Calculated properties

transition-state theory with Eckart tunneling on r²SCAN-D4//ωB97X-D3(BJ) gives Rh(OH)₂Cl + H₂O → Rh(OH)₃ + HCl (gas-phase protonolysis) (remark: the same calculation in ωB97M-V missed its lab check on rates) a log10 k at 100 °C (high-pressure limit, k in cm³ molecule⁻¹ s⁻¹) of -19.4, a log10 k at 200 °C (high-pressure limit, k in cm³ molecule⁻¹ s⁻¹) of -18.1, a log10 k at 300 °C (high-pressure limit, k in cm³ molecule⁻¹ s⁻¹) of -17.2 and a log10 k at 400 °C (high-pressure limit, k in cm³ molecule⁻¹ s⁻¹) of -16.5. transition-state theory with Eckart tunneling on ωB97M-V//ωB97X-D3(BJ) predicts that the vapor-phase protonolysis of Al(CH₃CH(CH₃)O)(CH₃)₂ with PH₃, yielding Al(CH₃CH(CH₃)O)(CH₃)(PH₂) + CH₄ (remark: this method missed its lab check on rates) has a log10 k at 100 °C (high-pressure limit, k in cm³ molecule⁻¹ s⁻¹) of -30.1, a log10 k at 200 °C (high-pressure limit, k in cm³ molecule⁻¹ s⁻¹) of -26.9, a log10 k at 300 °C (high-pressure limit, k in cm³ molecule⁻¹ s⁻¹) of -24.7 and a log10 k at 400 °C (high-pressure limit, k in cm³ molecule⁻¹ s⁻¹) of -23.1. transition-state theory with Eckart tunneling on PBE0-D3(BJ)//ωB97X-D3(BJ) gives the gas-phase ligand exchange Ga(C2H5)3 + GeH4 → GaH(C2H5)2 + GeH3CH2CH3 (remark: not checked against measurements) a log10 k at 100 °C (high-pressure limit, k in cm³ molecule⁻¹ s⁻¹) of -31.0, a log10 k at 200 °C (high-pressure limit, k in cm³ molecule⁻¹ s⁻¹) of -27.4, a log10 k at 300 °C (high-pressure limit, k in cm³ molecule⁻¹ s⁻¹) of -25.0 and a log10 k at 400 °C (high-pressure limit, k in cm³ molecule⁻¹ s⁻¹) of -23.3. transition-state theory with Eckart tunneling on PBE0-D3(BJ)//ωB97X-D3(BJ) gives SiH(CH₃)₃ + H₂ → SiH₂(CH₃)₂ + CH₄ (gas-phase protonolysis) (remark: the same calculation in ωB97M-V missed its lab check on rates) a log10 k at 100 °C (high-pressure limit, k in cm³ molecule⁻¹ s⁻¹) of -49.8, a log10 k at 200 °C (high-pressure limit, k in cm³ molecule⁻¹ s⁻¹) of -42.1, a log10 k at 300 °C (high-pressure limit, k in cm³ molecule⁻¹ s⁻¹) of -36.9 and a log10 k at 400 °C (high-pressure limit, k in cm³ molecule⁻¹ s⁻¹) of -33.2.